compound, symmetry, case, functional, remark, result
CaGa2AlON3, P63mc, -, DD-r2SCANH with spin-orbit coupling, -, excess of the least direct gap over the band gap by DD-r2SCANH 0.00 eV
GeSiB5(10-1), C2/m, -, r2SCAN+rVV10, may be polar, surface energy 2.5 J/m2
intermetallic ErZr3Ru4(211), Im-3m, -, r2SCAN meta-GGA, -, work function 3.7 eV
BiIn4Te3 (bismuth indium telluride), Pm-3m, (110) facet, r2SCAN+rVV10, -, surface energy 0.5 J/m2